LiZrRuSb in F-43m; SCAN+rVV10; electron effective mass: 0.52 m_e
MoNi intermetallic in P21/m; PBEsol+DMFT; largest lasting moment of a d shell in the paramagnet: 0.087 μB; largest instantaneous moment of a d shell: 1.757 μB; mass enhancement of the quasiparticles: 1.294
silver mercury aluminum selenide (AgHg2AlSe4) in I-42m; PET-OMAD-S (machine-learned potential); shear modulus (Hill average): 15.95 GPa; Young's modulus (Hill average): 43.56 GPa; elastic constant C11: 68.10 GPa; elastic constant C12: 48.74 GPa; elastic constant C13: 47.65 GPa; elastic constant C33: 63.33 GPa
scandium indium nitride (ScInN) in R-3m; PBEsol (remark: without LO-TO splitting); highest zone-center phonon: 593 cm-1
B3PAsSb in P3m1, at 4 GPa; evGW@r²SCAN; calculated band gap: 1.12 eV
LiZnAs (lithium zinc arsenide) in R-3m; r²SCAN+rVV10; lowest optical phonon at the zone centre (negative if imaginary): 51.85 cm⁻¹
In3B2NP4 in R3m; PBEsol+D3(BJ); density of states within about 0.2 eV of the Fermi level: 0.099 states/eV per atom
InAl3As2Sb2 in Cm; LDA; electron effective mass: 0.13 m_e
CaLiScIn in F-43m, on the lattice of CaMgScIn; r²SCAN (remark: without LO-TO splitting); highest zone-center phonon: 273 cm-1
AuAgBr2Cl2 in P-1, -4.5% biaxial strain in the (001) plane; rVV10; energy relative to the unstrained cell: 8.993 meV/atom; mean in-plane stress, positive in tension: -1.317 GPa
sodium magnesium rhodium hydride (NaMgRhH6) in F-43m; HSE06; calculated band gap: 4.01 eV
Hf3SiO8 in Immm; PET-OMAD-S (machine-learned potential); shear modulus (Hill average): 105.0 GPa; Young's modulus (Hill average): 272.1 GPa; highest zone-centre vibration of the computed cell: 826.3 cm⁻¹; energy of mixing from SiO2 and HfO2 in the P42/mnm structure: 98.94 meV/atom; Poisson's ratio (Hill average): 0.295; longitudinal speed of sound in a polycrystal: 6.499 km/s
calcium tin selenide (Ca2SnSe3) in P-3m1; PBEsol (remark: doubtful: it relaxed to a cell whose proportions differ from the given one's by over 8%); calculated band gap: 1.19 eV
Cs2KCuF6 in Fm-3m, -1.6% biaxial strain in the (111) plane; GW (G0W0 from HSE06); calculated band gap: 6.68 eV
corundum-type gallia; GFN1-xTB (tight binding); energy relative to the C2/m structure: 115.7 meV/atom
GeSi2 in I-4m2, +2.4% uniaxial strain along [001]; Tersoff (force field); energy relative to the unstrained cell: 3.811 meV/atom; uniaxial stress, positive in tension: 2.466 GPa